First-principles data

We ran r2SCAN molecular dynamics on one impact of a neutral 6.8 eV Xe atom on bare Pt(111) (incident at 45° from the normal, on a line that passes 1.30 Å from Pt at the top and 0.93 Å from Pt at the top, slab at 0 K) (remark: not checked against measurements; one trajectory, not a mean) and found that its kinetic energy of the scattered Xe is 3.58 eV, its retained energy fraction of reflected Xe is 52.6 %, its angle of emergence of the backscattered Xe from the normal is 54 deg and its Xe scattering angle on reflection (0 = undeflected) is 82 deg.